SevenNet-l3i5 (machine-learned potential) run on Ru2PAs (Pmc2_1) finished: lowest optical phonon at the zone centre (negative if imaginary) = 87.70 cm⁻¹
PET-OMat-S (machine-learned potential) run on TiTaGe2Si2 (F222) finished: lowest optical phonon at the zone centre (negative if imaginary) = 111.4 cm⁻¹
MACE-MPA-0 (machine-learned potential) run on AgAl6 (C2/m) finished: lowest optical phonon at the zone centre (negative if imaginary) = 85.51 cm⁻¹
Stillinger-Weber (force field) run on CdHgZnTe3 (Cm) finished: lowest optical phonon at the zone centre (negative if imaginary) = 53.60 cm⁻¹
PET-MAD-S 1.6+D3(BJ) (machine-learned potential) run on Sn4S7Se (Pm) finished: lowest optical phonon at the zone centre (negative if imaginary) = 67.77 cm⁻¹
DFT-PBEsol run on SiCO4 (C2221) finished: lowest optical phonon at the zone centre (negative if imaginary) = 109.4 cm⁻¹
PET-MAD-S 1.6 (machine-learned potential) run on TaNbAsP (Imm2) finished: lowest optical phonon at the zone centre (negative if imaginary) = 140.5 cm⁻¹
DFT (LDA) run on Zn5Se4Te (R3m) finished: lowest optical phonon at the zone centre (negative if imaginary) = 32.12 cm⁻¹
PBE+D3(BJ) run on Sb2STe2 (R3m) finished: lowest optical phonon at the zone centre (negative if imaginary) = 51.95 cm⁻¹
SevenNet-0 (machine-learned potential) run on Hf2TiC3 (I4/mmm) finished: lowest optical phonon at the zone centre (negative if imaginary) = 112.0 cm⁻¹
PET-OMAD-S (machine-learned potential) run on LiScTe4 (P2_1/c) finished: lowest optical phonon at the zone centre (negative if imaginary) = 23.04 cm⁻¹
DFT-PBE run on RhNiAl2 (P4/mmm) finished: lowest optical phonon at the zone centre (negative if imaginary) = 145.5 cm⁻¹
PET-OMat-S+D3(BJ) (machine-learned potential) run on WMoSe2Te2 (Pm) finished: lowest optical phonon at the zone centre (negative if imaginary) = 87.79 cm⁻¹
SevenNet-l3i5 (machine-learned potential) run on InGa2P2As (Cm) finished: lowest optical phonon at the zone centre (negative if imaginary) = 82.85 cm⁻¹
PET-OMAD-S (machine-learned potential) run on MoSiC2 (R3m) finished: lowest optical phonon at the zone centre (negative if imaginary) = 147.1 cm⁻¹
PET-MAD-S 1.6 (machine-learned potential) run on Nb3VC2N2 (P-6m2) finished: lowest optical phonon at the zone centre (negative if imaginary) = 120.0 cm⁻¹
PET-OMat-S (machine-learned potential) run on KYAl8 (C2/m) finished: lowest optical phonon at the zone centre (negative if imaginary) = 72.00 cm⁻¹
PET-OMAD-S+D3(BJ) (machine-learned potential) run on ZnBi2Se4 (R-3m) finished: lowest optical phonon at the zone centre (negative if imaginary) = 36.58 cm⁻¹
PET-OMAD-S (machine-learned potential) run on WGeSi (C2/m) finished: lowest optical phonon at the zone centre (negative if imaginary) = 95.14 cm⁻¹
rVV10 run on In2SeS (R3m) finished: lowest optical phonon at the zone centre (negative if imaginary) = 20.75 cm⁻¹
PET-MAD-S 1.6 (machine-learned potential) run on In4P3As (Cm) finished: lowest optical phonon at the zone centre (negative if imaginary) = 51.88 cm⁻¹
DFT-PBEsol run on HgZn2S2Se (Imm2) finished: lowest optical phonon at the zone centre (negative if imaginary) = 37.92 cm⁻¹
DFT-PBE run on IrCuAl3 (P3m1) finished: lowest optical phonon at the zone centre (negative if imaginary) = 135.8 cm⁻¹
DFT-PBEsol run on Sr2HfZrO6 (I4/m) finished: lowest optical phonon at the zone centre (negative if imaginary) = -78.28 cm⁻¹, mean electronic relative permittivity = 4.561, long-wavelength refractive index (mean over directions) = 2.136, birefringence (extraordinary less ordinary index) = 0.035
DFT-PBEsol run on lanthanum orthoantimonate (Pbcn) finished: lowest optical phonon at the zone centre (negative if imaginary) = 46.42 cm⁻¹
PET-MAD-S 1.6 (machine-learned potential) run on NbRu2Al (P4/mmm) finished: lowest optical phonon at the zone centre (negative if imaginary) = 145.4 cm⁻¹
PET-OMAD-S (machine-learned potential) run on Pd2GeSi (Pmc2_1) finished: lowest optical phonon at the zone centre (negative if imaginary) = 91.97 cm⁻¹
PET-OMat-S (machine-learned potential) run on Ga5P2As2Sb (I-4m2) finished: lowest optical phonon at the zone centre (negative if imaginary) = 52.35 cm⁻¹
PET-OMat-S (machine-learned potential) run on Mn2ZnS3 (Immm) (remark: not the ground state) finished: lowest optical phonon at the zone centre (negative if imaginary) = 60.67 cm⁻¹
DFT-PBE run on Ga5AsSb4 (Imm2) finished: lowest optical phonon at the zone centre (negative if imaginary) = 47.77 cm⁻¹
PET-MAD-S 1.6 (machine-learned potential) run on Ga4AlSb5 (Imm2) finished: lowest optical phonon at the zone centre (negative if imaginary) = 46.75 cm⁻¹
PBE+D3(BJ) run on MoSeTe (Pm) finished: lowest optical phonon at the zone centre (negative if imaginary) = 93.75 cm⁻¹